LAK on r²SCAN geometries run on a-InGaZnO₄ (low density, 4.75 g/cc), O atom (bonded to 3 In and 1 Zn; 2.58 Å from the defect) at an O vacancy (charge +2; the missing O was bonded to 3 In; nearest metals In at 2.2 Å, In at 2.3 Å, In at 2.6 Å, Ga at 3.3 Å and Zn at 3.7 Å) (remark: such values missed their lab check; a learned potential made the glass; includes a lasting rearrangement of the glass; the sign means little, as η is near 1) finished: quadrupole coupling C_Q of ¹⁷O = 1.83 MHz